Within DFT-PBE, Pd$_{5}$Fe$_{5}$B$_{2}$ (space group F$\bar{4}$3m) is found to have an a of 10.61 Å.
Within DFT-PBE, AlRuBi$_{2}$O$_{6}$ (space group P4/mmm) (at a pressure of 8 GPa) is found to have an a of 3.838 Å, a lattice constant c of 7.717 Å, a volumetric mass density of 9.380 g/cm3, a mean nearest-neighbor separation of 2.047 Å and an average of the 6 shortest interatomic distances from the Ru site of 1.947 Å.